Simulation summary

Calculations on CuPuNa₂Sb₂ (Pmc2₁) with HSE06 yield a calculated band gap of 0.00 eV. Calculations on Pb₃SBr₄ (P2₁/m) with r2SCAN+rVV10 yield a calculated band gap of 2.17 eV. With HSE06, we obtain for A-site-ordered perovskite Mn₄Cu₃BiO₁₂ a calculated band gap of 0.00 eV. With r2SCAN+rVV10, we obtain for KBiZnTe3 (P21/m) a calculated band gap of 1.59 eV. Calculations on As₃SI₇ (Cm) with r2SCAN+rVV10 yield a calculated band gap of 1.74 eV. With HSE06, we obtain for CeCs₂O₃ (Cmc2₁) a calculated band gap of 4.00 eV. Calculations on AuNaP₂ (C2/c) with HSE06 yield a calculated band gap of 0.57 eV. When ZnMoO4 (P2/c) is measured, the band gap is 3.22 eV (wolframite). With GW (G₀W₀@r2SCAN), we obtain for β-zinc molybdate a calculated band gap of 3.65 eV. Calculations on BiPd₂Ca₈ (C2/m) with r2SCAN yield a calculated band gap of 0.00 eV. With r2SCAN+rVV10, we obtain for Cs2Mg2InCl7 (I4/mmm) a calculated band gap of 4.51 eV. Calculations on ReSrF₆ (Fm3̄m) with HSE06 yield a calculated band gap of 4.10 eV. Calculations on Co3Mn3S8 (R-3m) with HSE06 yield a calculated band gap of 0.00 eV. Calculations on Ag4In3 (I4/mmm) with r2SCAN yield a calculated band gap of 0.00 eV. With r2SCAN, we obtain for Ba2PdPtIn4 (Amm2) a calculated band gap of 0.00 eV. Calculations on C₁₀H₁₂N₂O₈S₂ (P1̄) with r2SCAN+rVV10 yield a calculated band gap of 3.82 eV. With HSE06, we obtain for AcPb₂KCl₈ (Pmmm) a calculated band gap of 4.36 eV. Calculations on AgCuRb₄P₂ (C2/m) with r2SCAN+rVV10 yield a calculated band gap of 1.32 eV. With HSE06, we obtain for Ir₃Co (Pm3̄m) a calculated band gap of 0.00 eV. Calculations on C₈H₁₃NO₃S (P2₁) with HSE06 yield a calculated band gap of 5.22 eV. Calculations on Pt₂TbSi (Pnma) with r2SCAN (remark: 4f levels left out) yield a calculated band gap of 0.00 eV. Calculations on C4H8BNaO4 (C2/c) with HSE06 yield a calculated band gap of 6.17 eV. With r2SCAN+U, we obtain for PuBa₂CsO₆ (P2₁/c) a calculated band gap of 2.16 eV. Calculations on HT-PtTiGe with r2SCAN yield a calculated band gap of 0.00 eV. Calculations on V₄SrO₁₀ (Cm) with HSE06 yield a calculated band gap of 1.52 eV. With GW (G₀W₀@r2SCAN), we obtain for ScV3O9 (C2/c) a calculated band gap of 4.76 eV. Experimentally, V5Ge3 (I4/mcm) has a band gap of 0 eV (metallic, no gap). Calculations on V₅Ge₃ (I4/mcm) with r2SCAN yield a calculated band gap of 0.00 eV. Calculations on MoSrF₆ (R3̄) with HSE06 yield a calculated band gap of 2.30 eV. Calculations on Tl3La2CeS6 (C2/m) with HSE06 yield a calculated band gap of 2.57 eV. Calculations on Pd₃Sr₂GeSb₄ (P4̄m2) with HSE06 yield a calculated band gap of 0.00 eV. Calculations on Sr₃P₃O₁₀Cl (Pnma) with HSE06 yield a calculated band gap of 7.04 eV. Calculations on Pt₂Mg (Cmcm) with r2SCAN yield a calculated band gap of 0.00 eV. Calculations on BaMn2Ti2O7 (Imm2) with HSE06 yield a calculated band gap of 3.00 eV.